DFT results

triclinic ruthenium phosphide (RuP₃) (space group P1̄), oxygen dopant on a phosphorus site, 2i position, fractional coordinates 0.18, 0.05, 0.94 by r2SCAN with HSE06 band edges (remark: further charges may be stable) => unpaired-electron count n_unp at a net charge of +1 0.00, unpaired-electron count n_unp at a net charge of 0 1
orthorhombic disilver trioxide (space group Fdd2), nitrogen dopant on an oxygen site, Wyck. 16b, frac. coords. 0.02 0.33 0.12 by r2SCAN with HSE06 band edges => unpaired-electron count n_unp at a net charge of +1 0.00, unpaired-electron count n_unp at a net charge of 0 1, unpaired-electron count n_unp at a net charge of -1 0.00
tetragonal Ba₂OTe (space group P4/nmm), barium self-interstitial by r2SCAN+rVV10 with HSE06 band edges => unpaired-electron count n_unp at a net charge of +2 0.00, unpaired-electron count n_unp at a net charge of +1 1, unpaired-electron count n_unp at a net charge of 0 2
trigonal ordered Mg₀.₅Hg₀.₅Se (space group P3m1), magnesium vacancy by r2SCAN+rVV10 with HSE06 band edges => unpaired-electron count n_unp at a net charge of +2 0.00, unpaired-electron count n_unp at a net charge of -1 1, unpaired-electron count n_unp at a net charge of -2 0.00